| compound | functional | minimum bond length from adsorbed-species carbon to surface ruthenium [Å] | minimum bond length from adsorbed-species oxygen to surface ruthenium [Å] | maximum C-C bond length within the adsorbate [Å] | longest intra-adsorbate C-H bond length [Å] | C–O bond length in the adsorbate [Å] |
|---|---|---|---|---|---|---|
| CCHC(C)CH(C)O* on Ru(10-11) | rev-vdW-DF2 | 2.00 | 2.12 | 1.56 | 1.11 | 1.49 |